Ti$_{3}$WSi$_{8}$ (space group No. 38), uniaxial strain ∥ [100]: +2% | PBE | distance from Ti to its farthest first-shell neighbor: 2.799 Å | mean transverse normal strain: -0.641 %
SbTiNbO$_{6}$ (space group No. 2), (001)-plane biaxial strain: +0.5% | r2SCAN | distance from Ti to its farthest first-shell neighbor: 2.200 Å | ε$_{⊥}$ (normal to the (001) plane): -0.352 %
Ti5Nb (space group Pmmm), +2.4% biaxial strain in the (010) plane | PBE | distance from Ti to its farthest first-shell neighbor: 3.134 Å | ε$_{⊥}$ (normal to the (010) plane): -4.259 %
ZrTi$_{2}$V$_{2}$N$_{5}$ (space group No. 71) | PBE | distance from Ti to its farthest first-shell neighbor: 2.219 Å
TiTa (space group No. 65), uniaxial strain ∥ [100]: -1.6% | PBEsol | distance from Ti to its farthest first-shell neighbor: 2.806 Å | mean transverse normal strain: 0.676 %
WTi$_{3}$O$_{8}$ (space group No. 12), (010)-plane biaxial strain: +2.25% | PBE | distance from Ti to its farthest first-shell neighbor: 2.079 Å | ε$_{⊥}$ (normal to the (010) plane): -1.458 %
Ba$_{3}$ZrTi$_{2}$O$_{9}$ (space group No. 25) | PBEsol | distance from Ti to its farthest first-shell neighbor: 2.033 Å
HfTi2N3 (space group C2/m), +3% biaxial strain in the (001) plane | PBEsol | distance from Ti to its farthest first-shell neighbor: 2.327 Å | ε$_{⊥}$ (normal to the (001) plane): -1.857 %